First-principles data

Q: What does transition-state theory on HSE06-D3(BJ)//r²SCAN+rVV10 give for the etch step (*O)2SiF2 + Cl2(g) → (*O)SiClF2 + *OCl (Cl2 breaking the Si-O back bond; once the site has reacted with 1 HF) on amorphous SiO2 with 4.1 OH per nm² (at the Si that starts bonded to F at 1.57, F at 1.58, O at 1.60 and O at 1.61 Å, whose 1.60 Å bond breaks, 1.45 nm² cell) (remark: r2SCAN+rVV10 missed its lab check on barriers; a higher saddle may lie on the way; a lower path may exist; a spin crossing wasn't calculated; one patch of a glass that a learned potential made; one site of one small amorphous model; the surface is metastable, as it has a lower form)?
A: The log10 of the rate of crossing the barrier in s⁻¹ (from the gas at 1 Torr, per free site, 25 °C) is -47.5, the log10 of the rate of crossing the barrier in s⁻¹ (from the gas at 1 Torr, per free site, 250 °C) is -26.2, the log10 of the rate of crossing the barrier in s⁻¹ (from the gas at 1 Torr, per free site, 600 °C) is -14.6, the log10 of the rate constant of crossing the barrier in s⁻¹ (from the adsorbed state, 25 °C) is -44.8, the log10 of the rate constant of crossing the barrier in s⁻¹ (from the adsorbed state, 250 °C) is -20.4 and the log10 of the rate constant of crossing the barrier in s⁻¹ (from the adsorbed state, 600 °C) is -7.4.

Task: estimate the transition-state theory on rev-vdW-DF2//r²SCAN+rVV10 result for the reaction SbH3(g) → SbH2* + H* (dissociative adsorption) at the two atoms of the upper terrace's last dimer (bare Si and bare Si) on Si(001)-(2×1):H surface with SB steps of the rebonded type, bare only at the reaction site (surface cell area 4.73 nm²) (remark: r2SCAN+rVV10 missed its lab check on barriers; a barrierless path may exist; a lower path may exist).
Answer: log10 of the rate of crossing the barrier in s⁻¹ (from the gas at 1 Torr, per free site, 400 °C) 3.9, log10 of the rate of crossing the barrier in s⁻¹ (from the gas at 1 Torr, per free site, 600 °C) 3.7, log10 of the rate of crossing the barrier in s⁻¹ (from the gas at 1 Torr, per free site, 800 °C) 3.5, log10 of the rate of crossing the barrier in s⁻¹ (from the gas at 1 Torr, per free site, 1000 °C) 3.5, log10 of the rate constant of crossing the barrier in s⁻¹ (from the adsorbed state, 400 °C) 11.9 and log10 of the rate constant of crossing the barrier in s⁻¹ (from the adsorbed state, 600 °C) 12.1

Task: estimate the transition-state theory on RPBE//r²SCAN+rVV10 result for the etch step (*N)3SiF + HCl(g) → (*N)2SiClF + *NH (HCl breaking the Si-N back bond) on NH₂/NH-terminated a-Si₃N₄ (4.3 NH₂ nm⁻², 4.3 NH nm⁻²) (Si site with initial bond lengths Si-F 1.61 Å and Si-N 1.74, 1.74, 1.75 Å, breaking the 1.74 Å bond, 1.16 nm² cell) (remark: r2SCAN+rVV10 missed its lab check on barriers; a higher saddle may lie on the way; its edge-sharing tetrahedra may be unusually reactive; one patch of a glass that a learned potential made; one site of one small amorphous model; the saddle covers only a later part of the step; the surface is metastable, as it has a lower form).
Answer: log10 of the rate of crossing the barrier in s⁻¹ (from the gas at 1 Torr, per free site, 250 °C) -16.1 and log10 of the rate of crossing the barrier in s⁻¹ (from the gas at 1 Torr, per free site, 600 °C) -8.7

Q: What does transition-state theory on r²SCAN+rVV10 give for the ligand transfer F* + SiHCl(CH3)2 → Cl* + SiHF(CH3)2, which hands Cl to a top Zr atom (originally bonded to 6 F) on amorphous form of ZrF₄ (surface unit cell of 1.39 nm²) (remark: this method missed its lab check on barriers; one site of one small amorphous model)?
A: The log10 of the rate of crossing the barrier in s⁻¹ (from the gas at 1 Torr, per free site, 150 °C) is -0.9, the log10 of the rate of crossing the barrier in s⁻¹ (from the gas at 1 Torr, per free site, 250 °C) is -0.7, the log10 of the rate of crossing the barrier in s⁻¹ (from the gas at 1 Torr, per free site, 350 °C) is -0.5, the log10 of the rate constant of crossing the barrier in s⁻¹ (from the adsorbed state, 150 °C) is 3.3, the log10 of the rate constant of crossing the barrier in s⁻¹ (from the adsorbed state, 250 °C) is 5.0 and the log10 of the rate constant of crossing the barrier in s⁻¹ (from the adsorbed state, 350 °C) is 6.2.

Task: estimate the transition-state theory on RPBE//r²SCAN+rVV10 result for the reaction CCl4(g) → CCl3* + Cl* (dissociative adsorption) at the two atoms of one dimer (bare As and bare As) on adsorbate-free c(4×4)β GaAs(001) (dimer at the centre of its block, simulation cell of 1.28 nm²) (remark: r2SCAN+rVV10 missed its lab check on barriers; its electronic state is in doubt; the path was followed in a higher electronic state; the saddle may be that of another motion; this method's largest rise lies between other states).
Answer: log10 of the rate of crossing the barrier in s⁻¹ (from the gas at 1 Torr, per free site, 400 °C) -8.1, log10 of the rate of crossing the barrier in s⁻¹ (from the gas at 1 Torr, per free site, 550 °C) -6.0 and log10 of the rate of crossing the barrier in s⁻¹ (from the gas at 1 Torr, per free site, 700 °C) -4.5

Q: What does transition-state theory on RPBE//r²SCAN+rVV10 give for the ligand transfer F* + HCOOH → HCOO* + HF, which hands HCOO to a top La atom (originally bonded to 9 F) on LaF₃ (0001) surface (surface unit cell of 1.33 nm²) (remark: r2SCAN+rVV10 missed its lab check on barriers; a lower path may exist; the products lie above the transition state; the saddle may be that of another motion)?
A: The log10 of the rate of crossing the barrier in s⁻¹ (from the gas at 1 Torr, per free site, 150 °C) is -4.5, the log10 of the rate of crossing the barrier in s⁻¹ (from the gas at 1 Torr, per free site, 250 °C) is -3.5, the log10 of the rate of crossing the barrier in s⁻¹ (from the gas at 1 Torr, per free site, 350 °C) is -2.9, the log10 of the rate constant of crossing the barrier in s⁻¹ (from the adsorbed state, 150 °C) is 3.6, the log10 of the rate constant of crossing the barrier in s⁻¹ (from the adsorbed state, 250 °C) is 5.2 and the log10 of the rate constant of crossing the barrier in s⁻¹ (from the adsorbed state, 350 °C) is 6.3.

Task: estimate the transition-state theory on r²SCAN+rVV10 result for the reaction O-TiCl3* + H2O → O-TiCl2(OH)* + HCl (co-reactant's ligand exchange; following O-H* + TiCl4 → O-TiCl3* + HCl; the grafted Ti is bonded to one O and one OH of the surface) on amorphous HfO2 with 6.7 OH per nm² (1.19 nm² cell) (remark: this method missed its lab check on barriers; one patch of a glass that a learned potential made; the products lie above the transition state).
Answer: log10 of the rate of crossing the barrier in s⁻¹ (from the gas at 1 Torr, per free site, 100 °C) 4.2, log10 of the rate of crossing the barrier in s⁻¹ (from the gas at 1 Torr, per free site, 200 °C) 3.8, log10 of the rate of crossing the barrier in s⁻¹ (from the gas at 1 Torr, per free site, 300 °C) 3.5, log10 of the rate of crossing the barrier in s⁻¹ (from the gas at 1 Torr, per free site, 400 °C) 3.3, log10 of the rate constant of crossing the barrier in s⁻¹ (from the adsorbed state, 100 °C) 6.0 and log10 of the rate constant of crossing the barrier in s⁻¹ (from the adsorbed state, 200 °C) 7.3

Q: What does transition-state theory on HSE06-D3(BJ)//r²SCAN+rVV10 give for the reaction C2H2(g) → C2H2* (addition to dangling bonds; one C atom bonds to each site) at two top atoms that face each other across a trough (bare C and bare C) on otherwise H-covered diamond(110) (1.07 nm² cell) (remark: r2SCAN+rVV10 missed its lab check on barriers)?
A: The log10 of the rate of crossing the barrier in s⁻¹ (from the gas at 1 Torr, per free site, 700 °C) is 1.9, the log10 of the rate of crossing the barrier in s⁻¹ (from the gas at 1 Torr, per free site, 900 °C) is 2.2, the log10 of the rate of crossing the barrier in s⁻¹ (from the gas at 1 Torr, per free site, 1100 °C) is 2.4 and the log10 of the rate constant of crossing the barrier in s⁻¹ (from the adsorbed state, 700 °C) is 8.9.